Computed values

the reaction SiH4* → SiH3* + H* on Si-terminated PtSi(011) (axes b < a < c) precovered with 3.8 CH2CHCH2 per nm² (1.58 nm² cell) was studied in r²SCAN+rVV10//rev-vdW-DF2 (remark: the same calculation in rev-vdW-DF2 missed its lab check on clean surfaces' barriers; the barrier may be too low, as DFT didn't follow the whole path), where its forward activation barrier from the adsorbed reactant equals 0.56 eV, its reverse activation energy relative to the separately adsorbed products equals 1.08 eV and its apparent activation energy relative to the gas-phase reactant equals 0.28 eV.